DFT results

HSE06@PBE run on Rb2CaSnCl6 [R3], Tl substituting for Rb (site 1 of 2), 1 in 6 finished: computed widest DOS gap near the Fermi level E_F = 4.368 eV, computed energy of the lowest unoccupied state relative to the highest occupied state = 4.368 eV
PBEsol run on NbCoO4 [C2/m], (100) slab, 17.3 Å thick layer (remark: doubtful: the cells may differ in a second way, such as a distortion that only some of them made, so their differences needn't come from the stated change) finished: CBM depth below vacuum = 7.80 eV
PBEsol run on Pd2LaGe2 [I4/mmm], (100) slab, 6.5 Å thick layer finished: mean distance to the closest neighbouring atom = 2.598 Å, slab thickness between the outermost nuclei = 4.595 Å, minimum interatomic distance = 2.422 Å
r2SCAN run on HgP4 [P2_1/c] finished: cell length a = 5.507 Å, cell parameter along the b axis = 5.257 Å, cell parameter along the c axis = 7.833 Å
PET-OMat-S (machine-learned potential) run on ordered Si0.5Ge0.125Sn0.375 [P2], antimony on the tin site (next to 2 Si and 2 Sn), 1-in-12 replacement finished: ΔE_sub = 0.20 eV
LDA run on MgZn3O4 [P-43m] finished: Voigt–Reuss–Hill shear modulus = 41.68 GPa, Hill Young's modulus E_H = 114.6 GPa, E_mix (ref. ZnO and MgO, both F-43m) = -9.748 meV atom⁻¹
PBE run on HfZrO4 [P21], (100) surface, 5.0 Å film finished: CBM depth below vacuum = 3.95 eV
PBE run on MnRb2S2 [Ibam], barium on the rubidium site, 12.5% Ba-doped finished: total spin moment m_s of the cell = 19 μ_B, largest on-site spin moment = 4.003 μ_B
PBEsol run on rock-salt LaAs, (001) slab, 15.3 Å thick layer finished: density of states within about 0.2 eV of the Fermi energy = 0.072 states/eV per atom
LDA run on Mo2S3Se [Pm], sheet, 1 layer (remark: doubtful) finished: ionisation energy = 6.24 eV
MACE-MPA-0 (machine-learned potential) run on NiAs-type ScTe, (10-10) slab, 3.5 Å thick layer finished: surface energy σ = 0.58 J m⁻²
GFN1-xTB (tight binding) run on W2NbTaSe8 [Pmm2] finished: density of states within about 0.4 eV of the Fermi energy = 0.469 states/eV per atom
HSE06 run on lacunar spinel GaMo4S8 [F-43m] finished: largest on-site spin moment = 0.180 μ_B
PW91 run on bcc W, (110) slab, 6.7 Å thick layer finished: electron work function = 4.94 eV; vs measured: work function = 5.44 eV (single crystal, (110) face, recommended from several methods)
SevenNet-0 (machine-learned potential) run on Ag2Li2SO [Immm] finished: v_t (polycrystal) = 1.706 km/s, θ_D^el = 218.5 K
r2SCAN run on GeSi2C2Sn [Cm] finished: density of states within about 0.2 eV of the Fermi energy = 0.050 states/eV per atom
PBE run on NbCrC2 [P-6m2], (11-20) slab, 8.7 Å thick layer (remark: doubtful) finished: mean distance to the closest neighbouring atom = 2.011 Å, slab thickness between the outermost nuclei = 7.363 Å, minimum interatomic distance = 1.871 Å
HSEsol run on TiO2 [P4_2/nmc] finished: computed band gap E_g = 3.86 eV; vs measured: TiO2 (phase not stated): band gap = 3.2 eV (pure)
PBE+rVV10L run on ordered Sn0.25Si0.25Ge0.5 [Pm] finished: density of states within about 0.4 eV of the Fermi energy = 0.074 states/eV per atom
PBE run on Mo2NbTi [Imm2], (010) slab, 6.6 Å thick layer (remark: doubtful: it includes the strain energy of another functional's geometry) finished: surface energy σ = 2.46 J m⁻²
r2SCAN run on Ti2SiGe [C2/m], neutral Ti vacancy, 28-atom cell (remark: doubtful: the cell's symmetry or starting geometry may have kept it from a lower structure) finished: average nearest-neighbor outward relaxation at the defect site = -0.010 Å, maximum atomic displacement in the host lattice = 0.150 Å
PBEsol run on Ga2CdPdSr [P4/nmm] finished: formation energy from the elements = -0.56 eV/atom
RPBE run on AlGa2SbAs2 [Imm2], (100) slab, 6.2 Å thick layer (remark: doubtful: it includes the strain energy of another functional's geometry) finished: surface energy σ = 0.49 J m⁻²
PBEsol run on CdO [Fm-3m] finished: bulk modulus = 146 GPa; vs measured: bulk modulus = 148 GPa (monteponite, 298 K, isothermal, K' fixed at 4)
PBE+D3(BJ) run on CdCl2 [R-3m], nanosheet, 2-layer slab finished: CBM depth below vacuum = 4.19 eV
PBEsol run on Ga2In2As3Sb [R3m] finished: cell length a = 4.233 Å, cell parameter along the c axis = 41.73 Å
LDA run on Ni4Rh [Immm] finished: density of states within about 0.4 eV of the Fermi energy = 1.642 states/eV per atom, spin polarisation near the Fermi level = -34.04 %, largest on-site spin moment = 0.651 μ_B
PBEsol run on hexagonal MoP, (11-20) slab, 11.2 Å thick layer finished: surface energy σ = 2.71 J m⁻²
PBEsol run on Y3I2Cl, nanosheet finished: formation energy from the elements = -1.23 eV/atom
LDA run on CuAl [C2/m], (100) slab, 7.6 Å thick layer finished: electron work function = 4.71 eV
PBEsol run on CoNiB2 [P2_1/m], (001) slab, 10.7 Å thick layer finished: electron work function = 4.70 eV
PBEsol run on Cu3InO2 [R-3m], neutral oxygen vacancy, 24 atoms per supercell, pure elements as reference finished: E_form = 2.08 eV